DFT results

Q: What does transition-state theory on RPBE with PBEsol's prefactor give for a single Sn atom adsorbed at an A-type, square-microfaceted step of Pd(111) (remark: the same calculation in r2SCAN+rVV10 missed its lab check on barriers; the slab's magnetism may be an artefact; the prefactor is assumed, and may be tenfold off)?
A: The interlayer mass-transport rate per path, exchange mechanism, downward, at 25 °C is 8.8e+07 s⁻¹, the interlayer mass-transport rate per path, exchange mechanism, downward, at 100 °C is 6.4e+08 s⁻¹, the interlayer mass-transport rate per path, exchange mechanism, downward, at 250 °C is 6.2e+09 s⁻¹ and the interlayer mass-transport rate per path, exchange mechanism, downward, at 400 °C is 2.2e+10 s⁻¹.

Task: estimate the transition-state theory on PBEsol result for a single Pd atom adsorbed at the B step edge (triangular microfacet) of Ru(0001) (remark: the same calculation in r2SCAN+rVV10 missed its lab check on barriers; the prefactor is assumed, and may be tenfold off).
Answer: interlayer mass-transport rate per path, exchange mechanism, downward, at 25 °C 2.5e-08 s⁻¹, interlayer mass-transport rate per path, exchange mechanism, downward, at 100 °C 0.00025 s⁻¹, interlayer mass-transport rate per path, exchange mechanism, downward, at 250 °C 9.1 s⁻¹ and interlayer mass-transport rate per path, exchange mechanism, downward, at 400 °C 3100 s⁻¹